Simulation summary

amorphous phase of In-Ga-Zn-O with 2:1:1 cation stoichiometry, O atom (bonded to 2 In and 1 Zn; 2.90 Å from the defect) at an O vacancy holding two H (charge 0; as two H on metals; the missing O was bonded to 2 Ga and 1 Zn; nearest metals Ga at 1.9 Å, Zn at 1.9 Å, Ga at 2.2 Å, Ga at 2.8 Å and In at 3.6 Å)
functional: r2SCAN
remark: not checked against measurements; a learned potential made the glass; includes a lasting rearrangement of the glass; with the core hole its sign may differ
initial-state O 1s core-level shift (CLS) from the mean O binding energy in the defect-free film: -0.27 eV
initial-state oxygen 1s core-electron binding energy minus that of the same atom without the defect: 0.17 eV

cubic LiPt₇ in Fm3̄m
functional: r2SCAN
remark: not checked against measurements
Li s-state weight in the summed PDOS at EF: 1 %
Pt s-state weight in the summed PDOS at EF: 3 %
percentage Pt p character of the projected density of states at the Fermi level: 1 %
Pt d-state weight in the summed PDOS at EF: 95 %

gaseous Mg(OAc)2, name: bis(acetato)magnesium
functional: ωB97M-V//ωB97X-D3(BJ)
remark: the ion is at best metastable
Mg 3s weight in the excess-electron MO of the relaxed anion: 52 %
O 2p weight in the excess-electron MO of the relaxed anion: 5 %
excess-electron MO fraction outside the free atoms' occupied AO shells (optimized anion): 39 %
rms radius of the anion orbital holding the extra electron after geometry relaxation: 2.8 Å

N(CH₃)₂* on the Mo/N-terminated β-Mo₂N(001) surface
functional: RPBE//rev-vdW-DF2
remark: the same calculation in rev-vdW-DF2 missed its lab check
ΔEf (vs. CH₄(g), NH₃(g), H₂(g)): 2.11 eV

H-terminated Si(001)-(2×1) except at the reaction site, reaction SiCl3* + H* → SiCl2* + HCl(g) (elimination from an adsorbed fragment; the group's Cl leaves with the other site's H, and its Si atom bonds to that site) at the two atoms of one dimer (Si-SiCl3 and Si-H), slab model with a 2.36 nm² lateral cell
functional: transition-state theory on RPBE//r2SCAN+rVV10
remark: not checked against measurements
base-10 logarithm of the barrier-crossing rate constant in s⁻¹ at 400 °C: -6.1
base-10 logarithm of the barrier-crossing rate constant in s⁻¹ at 600 °C: -1.6
base-10 logarithm of the barrier-crossing rate constant in s⁻¹ at 800 °C: 1.3
base-10 logarithm of the barrier-crossing rate constant in s⁻¹ at 1000 °C: 3.2

gaseous CoClBr⁺, quintet, cation of: bromochlorocobalt
functional: ωB97X-D3(BJ)
Co Hirshfeld charge: 0.69 e
Cl Hirshfeld charge: 0.04 e
Br Hirshfeld charge: 0.27 e
integrated spin density on the Co atom (Hirshfeld partitioning): 2.90
integrated spin density on the Cl atom (Hirshfeld partitioning): 0.42
integrated spin density on the Br atom (Hirshfeld partitioning): 0.69

reaction TaH3(Cp)* → TaH3* + (Cp)* on N-terminated ε-TaN(10-11)
functional: rev-vdW-DF2
remark: this method puts whole depositions too far uphill
reaction energy at infinite separation of the adsorbed species: 0.84 eV

gas-phase ligand-exchange intermediate (reactants MoO₂F₂ + AlCl₃, products MoO₂ClF + AlCl₂F), singlet state, after bond formation but before bond cleavage
functional: ωB97X-D3(BJ)
distance between the Al and F atoms that become bonded in the reaction: 1.76 Å
bond order (Mayer) of the Al–F bond formed on going from reactants to products: 0.67

clean Mo(100) surface after uptake of 1.3 S atoms/nm², removal of one surface atom as Mo(g), periodic surface cell, 0.79 nm² in area
functional: rev-vdW-DF2//r2SCAN+rVV10
remark: not checked against measurements; a rebuilt layer, which a real surface needn't reach; an upper bound; r2SCAN+rVV10's magnetism here may be an artefact
lowest-energy removal cost among the sites examined, any ligands taken off the surface: 7.10 eV

amorphous In-Ga-Zn oxide (In:Ga:Zn = 1:3:6), Ga atom (bonded to 4 O; 2.29 Å from the defect) at interstitial H (charge -1; as a hydroxyl; nearest metals Ga at 2.3 Å, Zn at 2.4 Å, Zn at 2.7 Å, Zn at 2.8 Å and In at 3.0 Å)
functional: LAK on r2SCAN geometries
remark: such values missed their lab check; a learned potential made the glass; metals trap two of the electrons, and in HSE06 such forms are almost never as stable as charge +1
NQCC C_Q for Ga-71: -20.5 MHz

wet-etch step in which aqueous F⁻ breaks the Si-O bond of the SiO₂ cluster model SiF₃-OSiH₃, associative attack at 1 molar etchant, with 3 more water molecules included explicitly
functional: ωB97M-V/SMD//B3LYP-D4
remark: this method missed its lab check
Gibbs free energy of the reactant complex relative to the separated reactants at 25 °C: 46.1 kJ mol⁻¹
ΔG of the first intermediate (adduct) vs. separated reactants at 25 °C: -30.8 kJ mol⁻¹
Gibbs energy of the Si–O bond-forming transition state (TS2) at 25 °C measured from the reactants at infinite separation: -14.5 kJ mol⁻¹
Gibbs free energy of the second intermediate (adduct) relative to the separated reactants at 25 °C: -30.3 kJ mol⁻¹
G(TS3, 3 H transfers) − ΣG(isolated reactants) at 25 °C: 8.8 kJ mol⁻¹
Int3 adduct free energy vs. free reactants (25 °C): -8.0 kJ mol⁻¹

one adsorbed Ti atom on an Co(0001) substrate
functional: transition-state theory on RPBE
remark: the same calculation in r2SCAN+rVV10 missed its lab check on barriers
rate constant k_hop(25 °C) per path, easiest direction: 2.4e+09 s⁻¹
rate constant k_hop(100 °C) per path, easiest direction: 1e+10 s⁻¹
rate constant k_hop(250 °C) per path, easiest direction: 5.1e+10 s⁻¹
rate constant k_hop(400 °C) per path, easiest direction: 1.2e+11 s⁻¹

amorphous SiO₂ with 4.1×10¹⁴ OH/cm², reaction O-[C5H13O2Si]* + MoCl5 → O-MoCl4* + [C5H13O2Si]Cl at a full inhibitor layer of trimethoxy(propyl)silane (bound by Si(nPr)(OMe)3 + H* → SiC5H13O2* + CH4O; 2.8 per nm²), 10 Pa gas pressure, 1.45 nm² cell
functional: transition-state theory on HSE06-D3(BJ)//r2SCAN+rVV10
remark: not checked against measurements; an unconfirmed saddle; one patch of a glass that a learned potential made; the slab has a lower form; with estimated vibrations
Arrhenius activation energy Ea with the adsorbed state as initial state, T = 400 °C: 2.51 eV
log k (base 10, k in s⁻¹) for the surface reaction from the adsorbed state at 400 °C: -6.6
log10 of the reaction probability per surface collision at 400 °C: -19.6

CaF₂(111) surface, ligand transfer F* + Si(CH3)4 → CH3* + SiF(CH3)3, which hands CH3 to a top Ca atom (originally bonded to 7 F), periodic surface cell, 1.52 nm² in area
functional: rev-vdW-DF2//r2SCAN+rVV10
remark: r2SCAN+rVV10 missed its lab check on barriers; a lower path may exist
forward activation barrier starting from the adsorbed reactant: 2.57 eV
energy of the TS referenced to the separated reactants: 2.30 eV
reverse reaction barrier with the products still adsorbed: 1.11 eV
overall barrier including desorption (largest rise from any state to a later one): 2.57 eV

initially clean m-HfO₂(001) with 5.7 HCl/nm² adsorbed (rearranged structure), periodic surface cell, 1.05 nm² in area
functional: r2SCAN+rVV10
remark: a rebuilt layer, which a real surface needn't reach; from a provisional projection
average O-Hf back-bond ICOHP before surface modification (bonds that stay intact, surface O that receives 1 added H): -7.21 eV
post-modification mean ICOHP of surviving back bonds to Hf at surface O bonded to 1 added H: -4.89 eV

CH₃C/Rh(111) adsorption system
functional: RPBE//rev-vdW-DF2
remark: the same calculation in rev-vdW-DF2 missed its lab check
E_f (vs. CH₄(g), H₂(g)): 1.55 eV

cation-codoped polar orthorhombic ZrO₂ containing Ca (6.25% of cation sites) and W (6.25% of cation sites), cell and ions relaxed to zero stress, single Zr₂₈Ca₂W₂O₆₄ SQS cell
functional: r2SCAN
remark: not checked against measurements
arithmetic mean of the Voigt and Reuss bulk moduli: 178 GPa
G_VRH: 96 GPa

bare amorphous InGaZnO4, O atom (bonded to Mo, and to Ga of the surface) of intact adsorbed MoO2Cl2, coverage 0.86 per nm²
functional: r2SCAN+rVV10
remark: one small patch, and a learned potential made the glass; partly dissociated, with a bond stretched by over 18%; at best metastable, as a reacted form is lower
length of the O–Mo bond: 1.73 Å
distance from adsorbate O to the bonded surface Ga atom: 2.21 Å
vertical position with respect to the top non-H surface atom prior to adsorption: 0.0 Å

single-layer SnS with the SnS structure, at +2% strain along the zigzag axis with the other axis held, in a form with the polar displacement turned along the zigzag axis, on the polar form's lattice
functional: LDA
remark: not checked against measurements; the polar form has no barrier to reversal
energy relative to the polar phase: -3.62 meV per 4-atom cell

bond-breaking step that turns adsorbed AlFI into adsorbed AlI plus fluorine adatom on Al/Co-terminated CoAl(110)
functional: harmonic transition-state theory on optB88-vdW//rev-vdW-DF2
remark: the same calculation in rev-vdW-DF2 missed its lab check on barriers; a bond is so stretched that an adsorbate may be little more than its pieces
log10 of the forward rate constant in s⁻¹ at 200 °C: -1.7
log10 of the forward rate constant in s⁻¹ at 300 °C: 0.8
log10 of the forward rate constant in s⁻¹ at 400 °C: 2.6

CH₃C(CH)CC(CH)CH₃* → CH₃C(C)CC(CH)CH₃* + H* on Ru(101̄1)
functional: rev-vdW-DF2
remark: not checked against measurements
reaction energy at infinite separation of the adsorbed species: -0.30 eV

MoOI(ads) → MoI(ads) + O(ads) on Si-terminated Mo₃Si(110)
functional: rev-vdW-DF2
remark: this method puts whole depositions too far uphill
reaction energy at infinite separation of the adsorbed species: 0.47 eV

the reaction Co(iPr-dad)2(g) + 1/2 Si2H6(g) → CoSi(s) + 2 CH3CH(CH3)NCCHNC(CH3)CH3(g) + 7/2 H2(g), iPr-dad: 1,4-diisopropyl-1,4-diazabutadiene
functional: rev-vdW-DF2
remark: this method missed its lab check, putting depositions too far uphill
E_elec(products) − E_elec(reactants): 2.22 eV
ΔG at 200 °C with each gas at 1 bar: -1.24 eV
ΔG at 300 °C with each gas at 1 bar: -1.84 eV
ΔG at 400 °C with each gas at 1 bar: -2.44 eV

bare TiN(100) slab, reaction MoF6 → MoF5* + F* at a full inhibitor layer of bis(dimethylamino)dimethylsilane (bound by SiMe2(NMe2)2 → SiC4H12N* + C2H6N*; 1.1 per nm²), less one molecule per cell,, 10 Pa gas pressure, 1.78 nm² cell
functional: transition-state theory on r2SCAN+rVV10
remark: not checked against measurements; a higher saddle may lie on the way; the rate leaves out the wait in a deeper state, so may be far too fast; with estimated vibrations
log10 of net reaction events per site per second at 250 °C, disregarding competing reactions: 3.6
log10 of net reaction events per site per second at 400 °C, disregarding competing reactions: 4.1
log10 of net reaction events per site per second at 550 °C, disregarding competing reactions: 4.1